Computed values

LaAgZn2 (#225), (1 1 0) slab, film 12.1 angstroms in thickness
functional: HSE06
remark: doubtful: it includes the strain energy of another functional's geometry
surface energy: 0.9 J/m2

Nb5VW4 (#123), (1 0 1) slab, film 12.5 angstroms in thickness
functional: r2SCAN
work function: 3.8 eV